{"compound": "TaAs", "space_group": "I41md", "system": "(100) surface, 5.2 Å film", "method": "PBE", "E_vac − EF [eV]": 4.6}
{"compound": "ordered NiGe0.5Si0.5", "space_group": "Pmm2, #25", "system": "(1 1 0) surface, t_film = 6.9 Å", "method": "PBE", "E_vac − EF [eV]": 4.7}
{"compound": "ordered Zr0.5Ti0.5WN", "space_group": "Amm2, #38", "system": "(0 1 0) surface, t_film = 14.1 Å", "method": "r2SCAN", "remark": "doubtful: the cells may differ in a second way, such as a distortion that only some of them made, so their differences needn't come from the stated change", "E_vac − EF [eV]": 4.3}
{"compound": "CrNbSe4", "space_group": "Pmn21", "system": "sheet, 2 layers", "method": "rev-vdW-DF2", "E_vac − EF [eV]": 5.4}